DFT results

With DFT (PBEsol), we obtain for Sc2Y2AlN5 (R3m) (P = 5 GPa) a ΔV/V0 of -2.401 %. With DFT (PBE), we obtain for TiSnO4 (Pnc2) a static dielectric constant ε0 of 22.8. Calculations on InBNSb (R3m) (+1.5% uniaxial strain along [11-20]) with DFT (PBEsol) yield a computed Eg of 0.00 eV. As measured, unstrained AlSb (4-coordinated, F-43m) has a bulk modulus of 57.3 GPa. With rev-vdW-DF2, we obtain for AlSb (aluminum antimonide) (in the GaSb lattice) a compression modulus of 49 GPa. With PET-OMat-S (machine-learned potential), we obtain for WHf2SiO8 (Pm) an atomic volume of 11.5 Å3/atom. Calculations on SnGeSi2O8 (C2) ((001) biaxial strain, ε = -3%) with DFT (PBE) yield a maximum first-shell bond length around oxygen of 1.758 angstrom and an out-of-plane strain normal to (001) of 0.947 %. With PBE+U, we obtain for Ba2SrMn6O15 (C2/m) an a-axis length of 16.69 angstrom, a unit-cell parameter b of 3.900 angstrom, a unit-cell parameter c of 9.232 angstrom and a conventional-cell β of 103.7 °. Calculations on CrTeO6 (P4mm) with PET-OMat-S (machine-learned potential) (remark: without LO-TO splitting) yield a highest optical phonon frequency at Γ of 1003 cm-1.